r2SCAN gives monoclinic Ir6Ba7O19 in C2/m, No. 12 a maximum local moment m_max of 0.28 μB, a μ_0M_s of 0.00 T and a ferromagnetic stabilization energy relative to the lowest competing magnetic order of -7 meV per magnetic atom.
r²SCAN0 gives triclinic RuZr7Sr8O24 in P-1, No. 2 (remark: the magnetic order is undecided) a maximum local moment m_max of 1.21 μB, a μ_0M_s of 0.04 T and a ferromagnetic stabilization energy relative to the lowest competing magnetic order of 0.0 meV per magnetic atom.
r2SCAN predicts that double perovskite EuSr2SbO6 has a maximum local moment m_max of 5.91 μB, a μ_0M_s of 0.48 T and a ferromagnetic stabilization energy relative to the lowest competing magnetic order of 2 meV per magnetic atom.
r²SCAN+U gives orthorhombic FeLaO3 a maximum local moment m_max of 3.93 μB, a μ_0M_s of 0.00 T and a ferromagnetic stabilization energy relative to the lowest competing magnetic order of -239 meV per magnetic atom. When it is measured, the ordered moment is 4.6 μB (for Fe) and the saturation magnetisation is 0.008294 T (weak ferromagnetism of canted antiferromagnet).
r²SCAN+rVV10 predicts that cubic Pt7Mn in Fm-3m, No. 225 has a maximum local moment m_max of 4.18 μB, a μ_0M_s of 0.00 T, an abs((N_↑ − N_↓)/(N_↑ + N_↓)) at E_F of 0.00 % and a ferromagnetic stabilization energy relative to the lowest competing magnetic order of -51 meV per magnetic atom.
r²SCAN+rVV10 predicts that monoclinic VSe2I2 in C2/m, No. 12 has a maximum local moment m_max of 1.30 μB, a μ_0M_s of 0.00 T and a ferromagnetic stabilization energy relative to the lowest competing magnetic order of -47 meV per magnetic atom.
r2SCAN gives rhombohedral SnFe3Ge in R-3m, No. 166 a maximum local moment m_max of 2.57 μB, a μ_0M_s of 1.09 T, an abs((N_↑ − N_↓)/(N_↑ + N_↓)) at E_F of 17 % and a ferromagnetic stabilization energy relative to the lowest competing magnetic order of 6 meV per magnetic atom.
r2SCAN gives trigonal Ru5PbSr18Na6O36 in P-3, No. 147 (remark: the magnetic order is undecided) a maximum local moment m_max of 1.51 μB, a μ_0M_s of 0.17 T and an abs((N_↑ − N_↓)/(N_↑ + N_↓)) at E_F of 100 %.